Calculations on 15R-carborundum (No. 160) ((11-20) biaxial strain, ε = +0.8%) with HSE yield a calculated band gap of 2.77 eV. As measured, unstrained SiC (15R, R3m) has a band gap of 3.05 eV (indirect, exciton gap). Calculations on Sn9Si (R3m) with r²SCAN yield a calculated band gap of 0.00 eV. Calculations on cubic barium silicide with PET-OMAD-S (machine-learned potential) yield a shear modulus (Hill average) of 33.25 GPa, a Young's modulus (Hill average) of 81.97 GPa, an elastic constant C11 of 86.70 GPa, an elastic constant C12 of 33.36 GPa, an elastic constant C44 of 38.52 GPa and a Poisson's ratio (Hill average) of 0.233. Calculations on Pd2Si (Immm) with HSE yield a lowest optical phonon at the zone centre (negative if imaginary) of 94.37 cm⁻¹. With r2SCAN+SOC, we obtain for PtTeSe (No. 156) a density of states within about 0.2 eV of the Fermi level of 0.271 states/eV per atom and a mean Fermi velocity of 4.349 10⁵ m/s. With r2SCAN+D3(BJ), we obtain for PNO2F6 (No. 65) (1.5 GPa) a volume of 10.9 Å³ per atom. Calculations on NaBeP (No. 187) with DFT-LDA yield an energy of formation of -0.45 eV per atom. Calculations on indium gallium zinc oxide (No. 160) with PBEsol on HSE06 bands+SOC yield an electron mobility at 300 K (mean over directions) of 329.2 cm²/(V s), an electron mobility at 300 K (in the basal plane) of 348.4 cm²/(V s), an electron mobility at 300 K (along c) of 290.7 cm²/(V s), an electron mobility at 300 K (in the strained plane, on average) of 319.6 cm²/(V s) and an electron mobility at 300 K (normal to the strained plane) of 348.4 cm²/(V s). As measured, InGaZnO4 (amorphous) has an electron mobility of 20.8 cm²/(V s) (7.7e+19 carriers per cm³, 298 K, Hall mobility, n-type, nominal target composition, film Zn content differs, van der Pauw), an electron mobility of 10 cm²/(V s) (298 K, film deposited at room temperature) and an electron mobility of 10 cm²/(V s) (Hall mobility, low-quality film (low laser fluence), annealed at 400 C).